Computed values

Q: What does LDA give for CrGeO4(110) surface [I41md] (8.8 Å thick)?
A: The near-Fermi-level density of states (DOS, window half-width ≈ 0.2 eV) is 0.342 states/eV per atom, the spin polarization near the Fermi level is 99.91 % and the largest local magnetic moment (spin contribution) is 2.216 Bohr magnetons.

Q: What does r²SCAN give for YMnSiN(100) surface [P4/nmm] (7.2 Å thick)?
A: The near-Fermi-level density of states (DOS, window half-width ≈ 0.2 eV) is 0.303 states/eV per atom, the spin polarization near the Fermi level is -3.46 % and the largest local magnetic moment (spin contribution) is 3.156 Bohr magnetons.

Task: estimate the WC result for the (110) surface of CrCo2Ge [Fm-3m] (6.0 Å film).
Answer: near-Fermi-level density of states (DOS, window half-width ≈ 0.2 eV) 1.250 states/eV per atom, spin polarization near the Fermi level 57.77 % and largest local magnetic moment (spin contribution) 2.773 Bohr magnetons

Q: What does r²SCAN+rVV10 give for a two-dimensional (2D) nanosheet of Si2Te [Cmcm] (thickness 1 layer)?
A: The near-Fermi-level density of states (DOS, window half-width ≈ 0.2 eV) is 0.069 states/eV per atom.

Task: estimate the r²SCAN+SOC result for YRh4Ge2(001) surface [P42/mnm] (9.6 Å thick).
Answer: near-Fermi-level density of states (DOS, window half-width ≈ 0.2 eV) 0.876 states/eV per atom

Task: estimate the GGA-PBEsol result for Ta2Sn(101) surface [I4/mmm] (9.8 Å thick).
Answer: near-Fermi-level density of states (DOS, window half-width ≈ 0.2 eV) 0.930 states/eV per atom

Task: estimate the HSE result for Sc5Cu4Al(101) surface [P4/mmm] (12.6 Å thick) (remark: doubtful).
Answer: near-Fermi-level density of states (DOS, window half-width ≈ 0.2 eV) 0.508 states/eV per atom

Task: estimate the HSE12s result for the (110) surface of Zr2PdAl [P4/mmm] (8.5 Å film).
Answer: near-Fermi-level density of states (DOS, window half-width ≈ 0.2 eV) 0.812 states/eV per atom

Task: estimate the r²SCAN result for Ba2Sr7(0001) surface [P-3m1] (12.3 Å thick) (remark: doubtful).
Answer: near-Fermi-level density of states (DOS, window half-width ≈ 0.2 eV) 1.485 states/eV per atom

Task: estimate the GGA-PBEsol result for NiAgCu2(11-20) surface [R-3m] (5.2 Å thick).
Answer: near-Fermi-level density of states (DOS, window half-width ≈ 0.2 eV) 0.761 states/eV per atom, spin polarization near the Fermi level -38.34 % and largest local magnetic moment (spin contribution) 0.434 Bohr magnetons

Q: What does mBEEF give for AuO(001) surface [C2/c] (7.7 Å thick)?
A: The near-Fermi-level density of states (DOS, window half-width ≈ 0.2 eV) is 0.763 states/eV per atom.

Q: What does r²SCAN+D3(BJ)-ATM give for a two-dimensional (2D) nanosheet of NbVS5 [P21/m] (2-layer-thick film)?
A: The near-Fermi-level density of states (DOS, window half-width ≈ 0.2 eV) is 0.356 states/eV per atom.

Task: estimate the HSE result for Mg3YSc3(0001) surface [P63/m] (5.2 Å thick).
Answer: near-Fermi-level density of states (DOS, window half-width ≈ 0.2 eV) 1.422 states/eV per atom

Q: What does r²SCAN give for LuSn2(001) surface [Cmcm] (4.3 Å thick)?
A: The near-Fermi-level density of states (DOS, window half-width ≈ 0.2 eV) is 0.218 states/eV per atom.

Q: What does OFR2 give for Ag2AuVS4 [I-42m]?
A: The near-Fermi-level density of states (DOS, window half-width ≈ 0.2 eV) is 0.161 states/eV per atom.

Q: What does GGA-PBEsol give for a (100)-oriented film of Ba3Pd7In2 (approximately 14 Å thick, indexed in the ordered unit cell, with Ga on the outermost In sites) (remark: doubtful: a label or description may not fit the structure that was computed)?
A: The near-Fermi-level density of states (DOS, window half-width ≈ 0.2 eV) is 0.455 states/eV per atom.

Q: What does GGA-PBEsol give for MnFeGa(110) surface [I4mm] (7.3 Å thick) (remark: doubtful)?
A: The near-Fermi-level density of states (DOS, window half-width ≈ 0.2 eV) is 1.008 states/eV per atom and the spin polarization near the Fermi level is -1.30 %.

Q: What does GGA-PBEsol give for the (11-20) surface of AuAgCuIn [P3m1] (8.9 Å film) (remark: doubtful)?
A: The near-Fermi-level density of states (DOS, window half-width ≈ 0.2 eV) is 0.386 states/eV per atom.

Task: estimate the r²SCAN result for NbWB(001) surface [Cmcm] (4.7 Å thick).
Answer: near-Fermi-level density of states (DOS, window half-width ≈ 0.2 eV) 0.425 states/eV per atom

Task: estimate the r²SCAN result for MgSc3In2(10-10) surface [P-3m1] (12.9 Å thick).
Answer: near-Fermi-level density of states (DOS, window half-width ≈ 0.2 eV) 0.887 states/eV per atom

Q: What does r²SCAN+rVV10 give for ScIrGa2(110) surface [Cmcm] (7.7 Å thick)?
A: The near-Fermi-level density of states (DOS, window half-width ≈ 0.2 eV) is 0.563 states/eV per atom.

Q: What does MVS give for Au3Ag4Sn2(100) surface [C2/m] (8.9 Å thick) (remark: doubtful)?
A: The near-Fermi-level density of states (DOS, window half-width ≈ 0.2 eV) is 0.314 states/eV per atom.

Task: estimate the r²SCAN result for a (110) film of BaSr2Zn (about 8 Å thick (on the ordered crystal's own axes)).
Answer: near-Fermi-level density of states (DOS, window half-width ≈ 0.2 eV) 1.174 states/eV per atom

Task: estimate the GGA-PBEsol result for SrMg2Rh2(100) surface [P4/mbm] (11.6 Å thick).
Answer: near-Fermi-level density of states (DOS, window half-width ≈ 0.2 eV) 0.633 states/eV per atom

Task: estimate the optB88-vdW result for the (110) surface of LiNi2Si [Fm-3m] (5.8 Å film).
Answer: near-Fermi-level density of states (DOS, window half-width ≈ 0.2 eV) 0.517 states/eV per atom

Q: What does HSE give for the (110) surface of HfPdCuGa [F-43m] (4.4 Å film)?
A: The near-Fermi-level density of states (DOS, window half-width ≈ 0.2 eV) is 0.429 states/eV per atom.

Task: estimate the HSE result for the (001) surface of Ag6Al [I4/mmm] (13.5 Å film).
Answer: near-Fermi-level density of states (DOS, window half-width ≈ 0.2 eV) 0.167 states/eV per atom

Task: estimate the SOGGA result for a (311)-oriented surface of Po (polonium) [Pm-3m] (11.9 Å thick).
Answer: near-Fermi-level density of states (DOS, window half-width ≈ 0.2 eV) 0.505 states/eV per atom

Task: estimate the N12 result for NiGe4(101) surface [P4/nbm] (7.6 Å thick) (remark: doubtful).
Answer: near-Fermi-level density of states (DOS, window half-width ≈ 0.2 eV) 0.309 states/eV per atom

Q: What does vdW-DF-cx give for Cr2Rh3Pt4 [C2/m] (remark: not the ground state)?
A: The near-Fermi-level density of states (DOS, window half-width ≈ 0.2 eV) is 1.235 states/eV per atom, the spin polarization near the Fermi level is 26.50 % and the largest local magnetic moment (spin contribution) is 2.203 Bohr magnetons.

Q: What does BLYP give for LaIrAuAl5 [Imm2]?
A: The near-Fermi-level density of states (DOS, window half-width ≈ 0.2 eV) is 0.324 states/eV per atom.

Q: What does HISS give for Sc2MoMn [P4mm]?
A: The near-Fermi-level density of states (DOS, window half-width ≈ 0.2 eV) is 0.424 states/eV per atom and the ⟨vF⟩ is 3.181 10⁵ m/s.